Calculations on double perovskite Ca₂CoWO₆ (spins alternating (001) planes) with SOGGA yield a largest single-site spin moment (m_max) of 2.549 μ_B.
With SevenNet-0 (machine-learned potential), we obtain for Fe₅Pt₃ (C2/m, no. 12) a shear modulus (VRH average) of 37.38 GPa, a Young's modulus E in the Hill approximation of 100.9 GPa, a Poisson's ratio from the Hill-averaged bulk and shear moduli of 0.349, an isotropic aggregate V_P of 3.477 km/s, a polycrystalline transverse sound velocity of 1.674 km/s and an elastic-constant Debye temperature T_D of 235.6 K.